Simulation summary

[TASK on r²SCAN geometries] rutile GeO2 (P42/mnm) with Mo on 2.08% of the Ge sites (7.5×10²⁰ cm⁻³), periodic array of neutral dopants, at the undoped r2SCAN lattice, no spin-orbit coupling (remark: not checked against measurements): calculated mean position of the lowest majority-spin Mo d level in the band gap above the VBM = 1.21 eV, calculated bottom of the lowest majority-spin Mo d level in the gap (above the valence band edge) = 1.21 eV, calculated maximum energy of the lowest majority-spin Mo d band in the gap relative to the valence band maximum = 1.22 eV, occupation of the lowest majority-spin Mo d level in the band gap = 100 %, share on Mo of the lowest majority-spin Mo d level in the gap = 80 %